{"compound": "monoclinic HfO2", "space_group": "P21/c", "system": "Si on Hf's site next to W on Hf's site, charge -2, spin 1, about C1 symmetry, nucleus: O with 3 Hf at 2.07 to 2.12 Å, 3.84 Å from the atom with the most spin", "method": "r2SCAN on HSE06 geometries", "remark": "may be spin-contaminated", "quadrupole coupling eQVzz/h of ¹⁷O [MHz]": 0.90, "net spin on the atom (in its Voronoi cell) [electrons]": -0.050}